Calculations on Zn2Ga2S5 (space group P1) with HSEsol yield a computed band gap of 2.81 eV.